DFT results

When Mg4IrPdGe2 (magnesium iridium palladium germanide) [P-6m2, No. 187] is calculated with MACE-MPA-0 (machine-learned potential) (remark: without LO-TO splitting), the highest phonon wavenumber at q = 0 (without LO–TO splitting) is 314 cm^-1.
We ran DFT-PBEsol on MgP2O6 [C2/m] (remark: without LO-TO splitting) and found that its highest phonon wavenumber at q = 0 (without LO–TO splitting) is 1260 cm^-1.
When Cd2YSbO6 [R3, No. 146] (+0.75% shear strain between [0001] and [11-20]) is calculated with DFT-PBEsol (remark: without LO-TO splitting), the highest phonon wavenumber at q = 0 (without LO–TO splitting) is 688 cm^-1.
We ran DFT-PBEsol on the Au-Cu compound Au6Cu [P4/mmm, No. 123] (remark: without LO-TO splitting) and found that its highest phonon wavenumber at q = 0 (without LO–TO splitting) is 165 cm^-1.
When the Hf-Pb compound Hf3Pb [Pm-3m, No. 221] is calculated with DFT-r2SCAN (remark: without LO-TO splitting), the highest phonon wavenumber at q = 0 (without LO–TO splitting) is 140 cm^-1.
We ran DFT-r2SCAN on Au8OF6 [R-3] (remark: without LO-TO splitting) and found that its highest phonon wavenumber at q = 0 (without LO–TO splitting) is 387 cm^-1.
We ran DFT-PBEsol on SrClI [P4/nmm, No. 129] (remark: without LO-TO splitting) and found that its highest phonon wavenumber at q = 0 (without LO–TO splitting) is 212 cm^-1.
When B2Al4P5As [P3m1] (+0.75% biaxial strain in the (0001) plane) is calculated with DFT-HSE06 (remark: without LO-TO splitting), the highest phonon wavenumber at q = 0 (without LO–TO splitting) is 729 cm^-1.
When CsAgSnCl6 [P312] is calculated with DFT-PBEsol (remark: without LO-TO splitting), the highest phonon wavenumber at q = 0 (without LO–TO splitting) is 289 cm^-1.
When Cd4S3Se [P-4m2, No. 115] is calculated with DFT-PBEsol (remark: without LO-TO splitting), the highest phonon wavenumber at q = 0 (without LO–TO splitting) is 282 cm^-1.
When the V-Cr-Pt compound VCrPt4 [Pmmm, No. 47] (-1.5% uniaxial strain along [010]) is calculated with DFT-PBEsol (remark: without LO-TO splitting), the highest phonon wavenumber at q = 0 (without LO–TO splitting) is 257 cm^-1.
We ran DFT-PBEsol on half-Heusler SnPdTi [F-43m, No. 216] (remark: without LO-TO splitting) and found that its highest phonon wavenumber at q = 0 (without LO–TO splitting) is 222 cm^-1.
When ZrNi2Si2 [I4/mmm] (+2.4% biaxial strain in the (001) plane) is calculated with DFT-r2SCAN (remark: without LO-TO splitting), the highest phonon wavenumber at q = 0 (without LO–TO splitting) is 481 cm^-1.
When Ta2MoN3 (tantalum molybdenum nitride) [R32, No. 155] (+2% uniaxial strain along [0001]) is calculated with DFT-PBEsol (remark: without LO-TO splitting), the highest phonon wavenumber at q = 0 (without LO–TO splitting) is 566 cm^-1.
We ran DFT-r2SCAN on FrGaO2 (francium gallium oxide) [I-42d, No. 122] (-3.6% biaxial strain in the (001) plane, other dimensions held) (remark: without LO-TO splitting) and found that its highest phonon wavenumber at q = 0 (without LO–TO splitting) is 878 cm^-1.
When CrB-type VB [Cmcm] (-1.6% uniaxial strain along [010]) is calculated with DFT-r2SCAN (remark: without LO-TO splitting), the highest phonon wavenumber at q = 0 (without LO–TO splitting) is 791 cm^-1.
We ran PET-OMat-S (machine-learned potential) on Ga4In2AuAgLa2 [C2, No. 5] (-1.6% biaxial strain in the (001) plane) (remark: without LO-TO splitting) and found that its highest phonon wavenumber at q = 0 (without LO–TO splitting) is 226 cm^-1.
We ran DFT-r2SCAN on RbYRuH6 (rubidium yttrium ruthenium hydride) [F-43m, No. 216] (remark: without LO-TO splitting) and found that its highest phonon wavenumber at q = 0 (without LO–TO splitting) is 1790 cm^-1.
We ran DFT-HSE06 on Ca3Ag2Zn2P4 [P-3m1] (remark: without LO-TO splitting) and found that its highest phonon wavenumber at q = 0 (without LO–TO splitting) is 301 cm^-1.
When AlGaB3N5 [R3m, No. 160] is calculated with DFT-r2SCAN (remark: without LO-TO splitting), the highest phonon wavenumber at q = 0 (without LO–TO splitting) is 1237 cm^-1.
When ZrV2C2 (zirconium vanadium carbide) [Immm, No. 71] is calculated with PET-MAD-S 1.6 (machine-learned potential) (remark: without LO-TO splitting), the highest phonon wavenumber at q = 0 (without LO–TO splitting) is 648 cm^-1.
When LaCoP (lanthanum cobalt phosphide) [I4_1md, No. 109] is calculated with DFT-PBEsol (remark: without LO-TO splitting), the highest phonon wavenumber at q = 0 (without LO–TO splitting) is 324 cm^-1.
We ran DFT-r2SCAN on ScZrTaO6 (scandium zirconium tantalum oxide) [P4_2nm, No. 102] (-1.2% biaxial strain in the (001) plane) (remark: without LO-TO splitting) and found that its highest phonon wavenumber at q = 0 (without LO–TO splitting) is 849 cm^-1.
We ran PET-OMat-S (machine-learned potential) on the Mg-Hf-In compound Mg2HfIn [P4/mmm, No. 123] (remark: without LO-TO splitting) and found that its highest phonon wavenumber at q = 0 (without LO–TO splitting) is 269 cm^-1.